compound, system, method, remark, log10 uptake rate on Cu(111) minus log10 uptake rate on SiO2 at 150 °C, log10 uptake rate on Cu(111) minus log10 uptake rate on SiO2 at 250 °C
bare Cu(111) versus amorphous SiO2 with 4.1 OH per nm², "initial uptake of HfCl4 after the inhibitor methanesulfonic acid (100 Pa; a layer with a one-molecule gap in each cell wherever it stays), precursor at 10 Pa", transition-state theory on r2SCAN+rVV10 (no better than guessing on published processes), "this method missed its lab check on sticking probabilities; first steps on ideal surfaces, not a film's selectivity; one patch of a glass that a learned potential made; the slab has a lower form; this approach missed its lab check on selectivity; uptake on Cu(111) is rough; uptake on SiO2 may be too low", 0.6, 1.3